{"compound": "tetragonal Ni2HfGe2", "space_group": "I4/mmm", "method": "MACE-MPA-0 (machine-learned potential)", "remark": "without LO-TO splitting", "highest phonon wavenumber at q = 0 (without LO–TO splitting) [1/cm]": 282}
{"compound": "rhombohedral Zr3N2", "space_group": "R-3m", "system": "uniaxial strain ∥ [1-100]: +1.2%", "method": "r2SCAN", "remark": "without LO-TO splitting", "highest phonon wavenumber at q = 0 (without LO–TO splitting) [1/cm]": 476}
{"compound": "tetragonal NbMoN", "space_group": "P4/nmm", "system": "under biaxial strain of +2% in the (001) plane, other dimensions fixed", "method": "r2SCAN", "remark": "without LO-TO splitting", "highest phonon wavenumber at q = 0 (without LO–TO splitting) [1/cm]": 568}
{"compound": "trigonal dititanium nitride", "space_group": "P-3m1", "system": "under +1.2% shear between [11-20] and [1-100]", "method": "HSE03", "remark": "without LO-TO splitting", "highest phonon wavenumber at q = 0 (without LO–TO splitting) [1/cm]": 595}